Q: What does DFT (PBE) give for Li₂Pd₄BiAsO₈ (P4mm)?
A: The ΔHf is -0.99 eV atom⁻¹.

Q: What does DFT (LDA) give for InNaSe (indium sodium selenide) (P4/mmm)?
A: The ΔHf is -0.42 eV atom⁻¹.

When PbTiO3 (distorted CaTiO3 type, P4mm) is measured, the formation enthalpy is -286.5 kcal/mol (298 K).
Task: estimate the DFT (PBE) result for cubic perovskite PbTiO₃ (optimized from Pm-3m input geometry) (remark: doubtful: it includes the strain energy of another functional's geometry).
Answer: ΔHf -2.24 eV atom⁻¹

Q: What does DFT (PBE) give for Pb₂BiTaO₆ (lead bismuth tantalum oxide) (P4/mmm)?
A: The ΔHf is -1.47 eV atom⁻¹.